Crystal	Case	Theory	Remark	Result
amorphous HfO2 with 6.7 OH per nm²	inhibitor layer of benzaldehyde (bound by benzaldehyde → benzaldehyde*), 1.19 nm² cell	HSE06-D3(BJ)//r2SCAN+rVV10	r2SCAN+rVV10 missed its lab check on layers' densities and losses; one more molecule would fit; one patch of a glass that a learned potential made; this layer may not form	θ_sat, until sites run out or further molecules gain over 0.5 eV less than the first 0.8 molecules per nm²
clean (110) surface of molybdenum	inhibitor layer of HCOOH (bound by HCOOH → CHO2* + ½ H2), cell footprint 1.54 nm²	rev-vdW-DF2//r2SCAN+rVV10	r2SCAN+rVV10 missed its lab check on layers' densities and losses; the full layer is bonded otherwise than a lone molecule	θ_sat, until sites run out or further molecules gain over 1.7 eV less than the first 7.2 molecules per nm²
model SiOCH: methylated a-SiO2, 2.8 Si-CH3 nm⁻², 1.4 OH nm⁻²	inhibitor layer of tris(dimethylamino)(methyl)silane (bound by SiMe(NMe2)3 + H* → SiC5H15N2* + C2H7N), cell footprint 1.45 nm²	r2SCAN+rVV10	this method missed its lab check on layers' densities and losses; another form might fill its gaps; one patch of a glass that a learned potential made; the slab may have a lower form	θ_sat, until sites run out or further molecules gain over 0.5 eV less than the first 0.7 molecules per nm²
amorphous Al2O3 surface bearing 7.2 OH groups per nm²	inhibitor layer of FC6H4NH2 (bound by FC6H4NH2 + OH* → C6H5NF* + H2O), cell footprint 1.11 nm²	HSE06-D3(BJ)//r2SCAN+rVV10	r2SCAN+rVV10 missed its lab check on layers' densities and losses; one patch of a glass that a learned potential made; the full layer is unfavourable at 200 °C and 100 Pa; the slab has a lower form	θ_sat, until sites run out or further molecules gain over 0.5 eV less than the first 3.6 molecules per nm²
bare W(110)	inhibitor layer of (dimethylamino)dimethyl(octyl)silane (bound by SiMe2(nOct)(NMe2) → SiC11H26N* + CH3*), 1.48 nm² cell	optB88-vdW//r2SCAN+rVV10	r2SCAN+rVV10 missed its lab check on layers' densities and losses; this form may be reached only by further steps	θ_sat, until sites run out or further molecules gain over 1.6 eV less than the first 1.3 molecules per nm²
clean TiN(100) surface	inhibitor layer of 3-hexyne (bound by hexyne → C6H9* + ½ H2), cell footprint 1.78 nm²	optB88-vdW//r2SCAN+rVV10	r2SCAN+rVV10 missed its lab check on layers' densities and losses; its electronic state is in doubt	θ_sat, until sites run out or further molecules gain over 0.5 eV less than the first 2.8 molecules per nm²